Calculated properties

| formula | symmetry | case | theory | remark | ΔE vs. Pmm2 order [meV/atom] |
|---|---|---|---|---|---|
| CdHgSSe | I-4m2 | - | PBE0 | doubtful: it includes the strain energy of another functional's geometry | -0.437 |
| Zn3HgSe4 | Pmm2 | Pm order | hybrid DFT (HSE06) | - | 0.032 |